When Al2GaN3 (P3m1) is calculated with PBEsol, the ΘD (elastic) is 776.2 K.

We ran PBEsol on Hg1 Mg1 S2 (R3m, No. 160) and found that its ΘD (elastic) is 210.2 K.

We ran PBEsol on As1 P1 Ru1 (Pmn2_1, No. 31) and found that its ΘD (elastic) is 551.0 K.

We ran r²SCAN on chalcopyrite LiGaTe2 and found that its ΘD (elastic) is 190.3 K.

We ran MACE-MPA-0 (machine-learned potential) on PdS (P63mc) (remark: doubtful: it relaxed to a cell whose proportions differ from the given one's by over 8%) and found that its ΘD (elastic) is 124.5 K.

When Al1 Ga3 In2 P6 (Cm, No. 8) is calculated with GFN1-xTB (tight binding), the ΘD (elastic) is 350.1 K.

We ran r²SCAN on C1 Ti1 W1 (P3m1, No. 156) and found that its ΘD (elastic) is 498.0 K.

We ran GFN1-xTB (tight binding) on SiGe (Imm2) and found that its ΘD (elastic) is 381.6 K.

We ran EAM (force field) on L11 CoPt and found that its ΘD (elastic) is 290.3 K.

We ran optB88-vdW on S4 Se3 Zn7 (R3m, No. 160) and found that its ΘD (elastic) is 298.1 K.

When orthorhombic perovskite BaZrS3 is calculated with r²SCAN, the ΘD (elastic) is 300.8 K.

We ran PBEsol on Be2 S4 Se1 Zn3 (R3m, No. 160) and found that its ΘD (elastic) is 402.8 K.